{"formula": "La2YScO6", "sg": "R3", "xc": "r2SCAN meta-GGA", "enthalpy of formation [eV atom⁻¹]": -3.71}
{"formula": "vacancy-ordered double perovskite Cs₂I₆Te", "xc": "DFT (PBEsol)", "average electron effective mass [m₀]": 0.24}
{"formula": "orthorhombic NbNi₂", "sg": "#71", "case": "(001) biaxial strain, ε_∥ = +3.6%, ε_⊥ = 0", "xc": "r²SCAN+rVV10", "density of electronic states g(E) within roughly 0.2 eV on either side of the Fermi level [states/eV per atom]": 0.724, "mean magnitude of the group velocity on the Fermi surface [10⁵ m/s]": 3.651, "E_strained − E_unstrained [meV atom⁻¹]": 46.21, "mean in-plane stress σ_∥ (positive = tensile) [GPa]": 14.85}
{"formula": "hexagonal HfTe₂", "sg": "#186", "case": "at a pressure of 6 GPa", "xc": "rev-vdW-DF2", "average volume per atom [Å³ per atom]": 27.4}